Calculated properties

Formula  Space group  Theory  Average distance from Mn to its 8 nearest neighbors [Å]  Average distance from Cr to its 8 nearest neighbors [Å]
Sc4MnCrCo6  C2/m  DFT (PBEsol)  2.590  2.553